First-principles data

NP₃S₃Y₈ [R3̄m] by DFT-r2SCAN -> S 3p electron count per atom (filled states) 4.7, occupied S 3p band center relative to the Fermi level -5.15 eV
Co₃La₈Ru [Cm] by DFT-r2SCAN -> Ru 4d electron count per atom (filled states) 7.4, occupied Ru 4d band center relative to the Fermi level -2.52 eV
AlGd₂ [Pnma] by DFT-r2SCAN -> Gd 5d electron count per atom (filled states) 2.2, occupied Gd 5d band center relative to the Fermi level -1.29 eV, Gd 4f electron count per atom (filled states) 7.0, occupied Gd 4f band center relative to the Fermi level -5.27 eV, Al 3p electron count per atom (filled states) 2.3, occupied Al 3p band center relative to the Fermi level -1.23 eV
C₁₄H₈O₂N₂Br₂ [P1̄] by r2SCAN+rVV10 -> N 2p electron count per atom (filled states) 4.0, VBM-referenced center of mass of the occupied N 2p partial DOS -6.26 eV, Br 4p electron count per atom (filled states) 5.0, VBM-referenced center of mass of the occupied Br 4p partial DOS -3.71 eV
Ag₂F₃O [P1̄] by r2SCAN+rVV10 -> Ag 4d electron count per atom (filled states) 9.6, VBM-referenced center of mass of the occupied Ag 4d partial DOS -2.30 eV, O 2p electron count per atom (filled states) 3.8, VBM-referenced center of mass of the occupied O 2p partial DOS -5.79 eV, F 2p electron count per atom (filled states) 5.7, VBM-referenced center of mass of the occupied F 2p partial DOS -3.82 eV
Cr₃O₂₄Ta₈ [Pmm2] by r2SCAN+U -> Cr 3d electron count per atom (filled states) 4.1, occupied Cr 3d band center relative to the Fermi level -4.28 eV, Ta 5d electron count per atom (filled states) 2.3, occupied Ta 5d band center relative to the Fermi level -6.96 eV, O 2p electron count per atom (filled states) 4.9, occupied O 2p band center relative to the Fermi level -5.82 eV
AlNi₅P₂ [Immm] by DFT-r2SCAN -> Ni 3d electron count per atom (filled states) 8.9, occupied Ni 3d band center relative to the Fermi level -2.40 eV, Al 3p electron count per atom (filled states) 2.3, occupied Al 3p band center relative to the Fermi level -4.13 eV, P 3p electron count per atom (filled states) 3.7, occupied P 3p band center relative to the Fermi level -5.34 eV
KAc2Cl7 [R-3m] by r2SCAN+rVV10 -> K 3p electron count per atom (filled states) 6.0, VBM-referenced center of mass of the occupied K 3p partial DOS -10.68 eV, Ac 6d electron count per atom (filled states) 1.5, Ac 5f electron count per atom (filled states) 0.4, VBM-referenced center of mass of the occupied Ac 5f partial DOS -1.20 eV, Cl 3p electron count per atom (filled states) 5.4
C₁₄H₂₂I₂N₂O₄PtS₂ [P1̄] by r2SCAN+rVV10 -> C 2p electron count per atom (filled states) 2.9, VBM-referenced center of mass of the occupied C 2p partial DOS -5.63 eV, O 2p electron count per atom (filled states) 4.7, VBM-referenced center of mass of the occupied O 2p partial DOS -4.30 eV, S 3p electron count per atom (filled states) 2.7, VBM-referenced center of mass of the occupied S 3p partial DOS -5.15 eV
PbS₅U₂ [P2₁/c] by DFT-r2SCAN -> Pb 6s electron count per atom (filled states) 1.9, VBM-referenced center of mass of the occupied Pb 6s partial DOS -7.64 eV, Pb 6p electron count per atom (filled states) 1.4, U 6d electron count per atom (filled states) 2.3, U 5f electron count per atom (filled states) 2.8, VBM-referenced center of mass of the occupied U 5f partial DOS -1.02 eV
Al₈GaPd₂ [C2/m] by DFT-r2SCAN -> Pd 4d electron count per atom (filled states) 9.3, occupied Pd 4d band center relative to the Fermi level -4.79 eV, Ga 4s electron count per atom (filled states) 1.1, occupied Ga 4s band center relative to the Fermi level -6.46 eV, Ga 4p electron count per atom (filled states) 2.2, occupied Ga 4p band center relative to the Fermi level -4.40 eV
AcK₂SbTe₄ [P2/m] by r2SCAN+rVV10 -> K 3p electron count per atom (filled states) 6.0, VBM-referenced center of mass of the occupied K 3p partial DOS -13.59 eV, Ac 6d electron count per atom (filled states) 1.9, Ac 5f electron count per atom (filled states) 0.4, VBM-referenced center of mass of the occupied Ac 5f partial DOS -2.26 eV, Sb 5s electron count per atom (filled states) 2.0
ZrZn2In [P4/mmm] by DFT-r2SCAN -> Zr 4d electron count per atom (filled states) 3.7, occupied Zr 4d band center relative to the Fermi level -1.70 eV, Zn 3d electron count per atom (filled states) 9.9, occupied Zn 3d band center relative to the Fermi level -7.24 eV, In 5s electron count per atom (filled states) 1.3, occupied In 5s band center relative to the Fermi level -5.99 eV
Li₃O₃₁Ta₁₂ [Pm] by DFT-r2SCAN -> Ta 5d electron count per atom (filled states) 2.3, occupied Ta 5d band center relative to the Fermi level -5.26 eV, O 2p electron count per atom (filled states) 4.9, occupied O 2p band center relative to the Fermi level -4.00 eV
As₂GaPd₈ [Immm] by DFT-r2SCAN -> As 4s electron count per atom (filled states) 1.6, occupied As 4s band center relative to the Fermi level -12.11 eV, As 4p electron count per atom (filled states) 3.4, occupied As 4p band center relative to the Fermi level -4.97 eV
AgPd₂Tl [P4/mmm] by DFT-r2SCAN -> Pd 4d electron count per atom (filled states) 9.4, occupied Pd 4d band center relative to the Fermi level -2.55 eV, Ag 4d electron count per atom (filled states) 9.8, occupied Ag 4d band center relative to the Fermi level -4.74 eV, Tl 6s electron count per atom (filled states) 1.4, occupied Tl 6s band center relative to the Fermi level -6.95 eV
AuRu₂Ta [P4/mmm] by DFT-r2SCAN -> Ta 5d electron count per atom (filled states) 3.8, occupied Ta 5d band center relative to the Fermi level -3.24 eV, Ru 4d electron count per atom (filled states) 7.3, occupied Ru 4d band center relative to the Fermi level -2.59 eV, Au 5d electron count per atom (filled states) 9.4, occupied Au 5d band center relative to the Fermi level -5.94 eV
Br₉Nb₃Tl₂ [C2/m] by r2SCAN+rVV10 -> Tl 6s electron count per atom (filled states) 2.0, VBM-referenced center of mass of the occupied Tl 6s partial DOS -4.79 eV, Tl 6p electron count per atom (filled states) 0.8, Nb 4d electron count per atom (filled states) 4.0, VBM-referenced center of mass of the occupied Nb 4d partial DOS -2.83 eV, Br 4p electron count per atom (filled states) 5.3
Au₂Pd₆Y [P4₂/mnm] by DFT-r2SCAN -> Y 4d electron count per atom (filled states) 2.0, occupied Y 4d band center relative to the Fermi level -3.13 eV, Pd 4d electron count per atom (filled states) 9.4, occupied Pd 4d band center relative to the Fermi level -2.29 eV, Au 5d electron count per atom (filled states) 9.7, occupied Au 5d band center relative to the Fermi level -4.34 eV
Ag9Au2Sn [P4/mmm] by DFT-r2SCAN -> Ag 4d electron count per atom (filled states) 9.9, occupied Ag 4d band center relative to the Fermi level -4.85 eV, Au 5d electron count per atom (filled states) 9.8, occupied Au 5d band center relative to the Fermi level -4.32 eV, Sn 5s electron count per atom (filled states) 1.7, occupied Sn 5s band center relative to the Fermi level -7.48 eV
La3Au9In2 [Immm] by DFT-r2SCAN -> La 5d electron count per atom (filled states) 2.1, occupied La 5d band center relative to the Fermi level -2.84 eV, La 4f electron count per atom (filled states) 0.2, occupied La 4f band center relative to the Fermi level -2.19 eV, Au 5d electron count per atom (filled states) 9.6, occupied Au 5d band center relative to the Fermi level -4.67 eV
Al₃La₂Pt [R3̄m] by DFT-r2SCAN -> La 5d electron count per atom (filled states) 2.4, occupied La 5d band center relative to the Fermi level -2.33 eV, La 4f electron count per atom (filled states) 0.2, occupied La 4f band center relative to the Fermi level -1.60 eV, Pt 5d electron count per atom (filled states) 8.9, occupied Pt 5d band center relative to the Fermi level -3.48 eV
KCe2Se4 [Imma] by r2SCAN+rVV10 -> K 3p electron count per atom (filled states) 6.0, occupied K 3p band center relative to the Fermi level -13.53 eV, Ce 5d electron count per atom (filled states) 1.9, Ce 4f electron count per atom (filled states) 1.2, occupied Ce 4f band center relative to the Fermi level -0.66 eV, Se 4p electron count per atom (filled states) 4.6
GeIrZr [Pnma] by DFT-r2SCAN -> Ge 4p electron count per atom (filled states) 3.0, occupied Ge 4p band center relative to the Fermi level -4.12 eV
MoNb₆Sn [Pm3̄] by DFT-r2SCAN -> Sn 5p electron count per atom (filled states) 2.8, occupied Sn 5p band center relative to the Fermi level -3.43 eV
Al₂AuNi₃Zr₂ [P3m1] by DFT-r2SCAN -> Al 3p electron count per atom (filled states) 2.6, occupied Al 3p band center relative to the Fermi level -3.06 eV
Bi₂Hf₃Ti₄ [C2/m] by DFT-r2SCAN -> Hf 5d electron count per atom (filled states) 3.2, occupied Hf 5d band center relative to the Fermi level -1.73 eV, Ti 3d electron count per atom (filled states) 2.9, occupied Ti 3d band center relative to the Fermi level -1.28 eV, Bi 6s electron count per atom (filled states) 1.6, occupied Bi 6s band center relative to the Fermi level -12.00 eV
MnMo₅ [Cmmm] by DFT-r2SCAN -> Mo 4d electron count per atom (filled states) 5.2, occupied Mo 4d band center relative to the Fermi level -2.73 eV, Mn 3d electron count per atom (filled states) 5.6, occupied Mn 3d band center relative to the Fermi level -2.45 eV
GeI₃Tl [Pnma] by r2SCAN+rVV10 -> Tl 6s electron count per atom (filled states) 2.0, VBM-referenced center of mass of the occupied Tl 6s partial DOS -4.47 eV, Tl 6p electron count per atom (filled states) 0.9, Ge 4s electron count per atom (filled states) 2.0, VBM-referenced center of mass of the occupied Ge 4s partial DOS -6.52 eV, Ge 4p electron count per atom (filled states) 1.9
C₁₂H₁₀Cl₃NO₃S [P2₁/m] by r2SCAN+rVV10 -> N 2p electron count per atom (filled states) 4.0, VBM-referenced center of mass of the occupied N 2p partial DOS -7.54 eV, S 3p electron count per atom (filled states) 1.5, VBM-referenced center of mass of the occupied S 3p partial DOS -6.59 eV, Cl 3p electron count per atom (filled states) 5.1, VBM-referenced center of mass of the occupied Cl 3p partial DOS -2.98 eV
Co₃N₃Ti₄Zr₂ [C2/c] by DFT-r2SCAN -> Zr 4d electron count per atom (filled states) 2.9, occupied Zr 4d band center relative to the Fermi level -2.56 eV, Ti 3d electron count per atom (filled states) 2.7, occupied Ti 3d band center relative to the Fermi level -2.64 eV, Co 3d electron count per atom (filled states) 7.8, occupied Co 3d band center relative to the Fermi level -2.19 eV
Bi₃Mg₆Sb [Cmc2₁] by r2SCAN+rVV10 -> Bi 6s electron count per atom (filled states) 1.8, VBM-referenced center of mass of the occupied Bi 6s partial DOS -10.76 eV, Bi 6p electron count per atom (filled states) 4.9, VBM-referenced center of mass of the occupied Bi 6p partial DOS -2.19 eV, Sb 5s electron count per atom (filled states) 1.8, VBM-referenced center of mass of the occupied Sb 5s partial DOS -8.91 eV